1. PtSr2Zn7 (#115): DFT (r2SCAN) average DOS within approximately ±0.4 eV of the Fermi level 0.444 states/eV per atom
2. Sc3SeSi, thin (100)-oriented layer, about 15 Å thick (on the ordered crystal's own axes), with Y for the outermost Sc: HISS (remark: doubtful: this k-mesh is coarse for a metal) WF 2.79 eV
3. Ca3In2Mg2, thin (001)-oriented layer, about 10 Å thick (on the ordered crystal's own axes), with Ba for the outermost Ca: HSEsol theoretical band gap 0.00 eV
4. O4SnSr2 (#138), Sn-site vanadium, 1 in 4: DFT (r2SCAN) net spin magnetic moment per cell 1.001 μB, highest spin moment of any atom 0.973 μB
5. Fe2Te (#164), 2D sheet, 2 layers: r2SCAN+SOC (remark: doubtful) WF 3.99 eV
6. AgZn4(110) slab (#12), 10.5 Å film: HSEsol theoretical band gap 0.00 eV
7. Nd2O2S(10-11) slab (#164), 9.0 Å film: DFT-PBEsol ⟨dNN⟩ 2.333 Å, extent of the slab's atomic coordinates along the surface normal 7.848 Å, shortest interatomic distance 2.131 Å
8. Al3Ge2PtY3(10-10) slab (#189), 18.0 Å film: HISS+SOC theoretical band gap 0.00 eV